DFT results

* C-type yttrium sesquioxide, Ge_Y–Hf_Y pair, charge -1, spin 1/2, on the Y site with 6 O at a mean 2.28 Å and the Y site with 6 O at a mean 2.28 Å, about C1 symmetry, nucleus: Y with 6 O at 2.20 to 2.35 Å, 3.42 Å from the atom with the most spin: HSE06 (remark: the isotropic part lacks core polarization) isotropic part of the ⁸⁹Y hyperfine tensor -9.29 MHz, axial component b of the ⁸⁹Y hyperfine tensor (where A∥ = a + 2b) -1.63 MHz